Computed values

Q: What does LDA (VWN) give for FeRhAu [#129]?
A: The density of states within about 0.2 eV of the Fermi energy is 1.057 states/eV per atom, the spin polarisation of the electronic states near the Fermi level is -8.95 % and the maximum site-projected spin moment is 2.646 Bohr magnetons.

Task: estimate the PET-OMat-S (machine-learned potential) result for Y2SnTe4 [#8] (P = 2 GPa).
Answer: cell volume per atom 33.4 Å3/atom

Q: What does PBEsol give for Sc3PtZn2 [#164]?
A: The formation energy from the elements is -0.69 eV atom⁻¹.

Task: estimate the HSE06 result for AgHg2GaSe3S [Cm].
Answer: calculated energy gap 0.75 eV